DFT results

Pt2Si3 (platinum silicide) (space group P63/mmc, No. 194), (0001) surface plane, slab thickness = 18.1 Å; DFT-PBEsol; workfunction 4.32 eV
zinc-blende AlP; hybrid DFT (HSE06); calculated minimum direct band gap 4.064 eV; vs lab value: smallest direct gap 3.62 eV (zincblende, 300 K, excitonic gap, photoluminescence)
ZrPCl (space group P3m1), sheet, 3 layers; PBE+D3(BJ); cleavage energy E_cl 0.41 J/m²
Y2Sc3InN6 (space group Pm); DFT-PBE; electron band mass 0.50 m_0
intermetallic Ca3Au(100) surface (space group Pnma, No. 62), slab thickness = 11.7 Å; rev-vdW-DF2; average DOS within approximately ±0.2 eV of the Fermi level 0.820 states/eV per atom
Mn3SeTe2 (space group P-3m1, No. 164); DFT-PBEsol; a 3.875 Å; lattice parameter c 9.514 Å
Pt3Ge (platinum germanide) (space group C2/m, No. 12), (010) surface plane, slab thickness = 11.7 Å; DFT-PBE; workfunction 4.98 eV
SrAu5 (space group P6/mmm), neutral Au vacancy (8-fold site), 36-atom cell; PBE+D3(BJ); average DOS within approximately ±0.4 eV of the Fermi level 0.349 states/eV per atom
L12 Fe3Ge(111) surface, slab thickness = 8.3 Å; DFT-PBEsol; mean NN distance 2.497 Å; film thickness measured between the outermost atomic centers 6.647 Å; minimum atomic pair distance r_min 2.482 Å
GeH (space group P-3m1), sheet, 2 layers; DFT (LDA); VBM depth below vacuum 5.00 eV
VW2NbS8 (vanadium tungsten niobium sulfide) (space group Pmm2, No. 25), As incorporated on the S sublattice (next to 2 Nb and 1 W), 6.25% As-doped; DFT-PBE (remark: doubtful: the average over energy may be far from the value at the Fermi level itself, and can even change the other way); average DOS within approximately ±0.4 eV of the Fermi level 0.492 states/eV per atom
cubic SiP2, C incorporated on the P sublattice, on 1 of 16 sublattice sites; DFT (r2SCAN) (remark: doubtful: it includes the strain energy of another functional's geometry); substitution energy E_sub 2.04 eV